1. wurtzite ZnO, As_O defect, defect charge -1, conc. 1E20 cm-3, w/o free-carrier scattering, directional avg.: PBEsol (partly with r2SCAN force constants) + T-matrix and Boltzmann transport (remark: the same calculation in r2SCAN missed its lab check on dopants that give free carriers; the defect's scattering is probably a little low) phonon thermal conductivity at 200 K 37.9 W/m-K, phonon thermal conductivity at 400 K 20.3 W/m-K, phonon thermal conductivity at 600 K 13.6 W/m-K